SnSi3CGe3 in R3m
functional: MACE-MPA-0 (machine-learned potential)
shear modulus (Hill average): 35.35 GPa
Young's modulus (Hill average): 92.23 GPa
elastic constant C11: 135.0 GPa
elastic constant C12: 58.34 GPa
elastic constant C13: 45.45 GPa
elastic constant C33: 139.8 GPa

BaRu2SiP in I4mm
functional: PET-OMat-S (machine-learned potential)
shear modulus (Hill average): 48.50 GPa
Young's modulus (Hill average): 119.6 GPa
elastic constant C11: 186.7 GPa
elastic constant C12: 78.27 GPa
elastic constant C13: 39.02 GPa
elastic constant C33: 74.47 GPa